HSE06 predicts that silicon-site rhodium in 4H-silicon carbide (polytype: 4H, defect charge: 0, total spin: 1/2, Si site: hexagonal, approx. defect point group: Cs) has a total spin population on the C atoms of 0.42 electrons, a total spin population on the Rh atoms of 0.42 electrons and a total spin population on the Si atoms of 0.16 electrons.

DD-PBE0 on HSE06 geometries predicts that a native carbon interstitial next to a substitutional sulfur atom in diamond (carbon) (defect charge +1, electron spin 1/2, point symmetry ~C1) has a total spin population on the C atoms of 0.99 electrons and a total spin population on the S atoms of 0.01 electrons.